Calculated properties

An O atom (bonded to 2 In and 1 Ga; 2.86 Å from the defect) at interstitial H (charge -1; as a hydroxyl; nearest metals In at 2.4 Å, In at 2.7 Å, In at 2.7 Å, In at 3.0 Å and Ga at 3.2 Å) in amorphous In-Ga-Zn oxide (In:Ga:Zn = 3:1:1) was studied in r2SCAN meta-GGA (remark: not checked against measurements; a learned potential made the glass; the structure isn't a minimum in HSE06; it may ionize in a larger cell; metals trap two of the electrons, and in HSE06 such forms are almost never as stable as charge +1; without the cell's charged background, about 0.2 eV higher per unit of positive charge; with the core hole its sign may differ), where its initial-state O 1s binding-energy shift (relative to its element's mean in the defect-free film) equals 0.03 eV and its initial-state O 1s binding-energy shift (relative to the same atom without the defect) equals 0.07 eV.

the aqueous-phase deprotonation reaction [RhCl(H2O)5]²⁺ → [RhCl(OH)(H2O)4]⁺ + H⁺ was studied in LC-ωPBE-D3(BJ)/SMD//B3LYP-D4 with no outer waters and a literature proton hydration energy (remark: the same calculation in ωB97M-V/SMD missed its lab check; the method's mean absolute error on like measurements is 4.1 log units), where its pKa at 25 °C equals 0.5.

Within r2SCAN molecular dynamics, the recoil ejection of TiF from the surface of initially clean TiN(100) with 1.4 F atoms added per nm² (recoil: 8.762 eV to whole TiF, direction: outward normal, Ti-N bonds to surface: 5, depth of group's Ti below highest atom: 1.83 Å, cell: 0.71 nm², temperature: 0 K, one trajectory) is found to have a kinetic energy of the TiF along the normal (at 149.82 fs) of 0.34 eV.

Within RPBE on rescaled r2SCAN geometries, a free-standing 0.72 nm thick (10-10) film of Re (space group P63/mmc) (6 atomic layers, both faces Re-terminated and cut 0.80 Å above the next layer, 300 K, current along [0001]) (remark: not checked against measurements) is found to have a ballistic conductance per width of 9.97 G₀/nm, a ballistic conductance per cross-sectional area of 1.07 ×10¹⁵ S/m², a ratio to the bulk's ballistic conductance per area of 0.717 and a ratio to the bulk's conductivity (at the same constant relaxation time) of 0.402.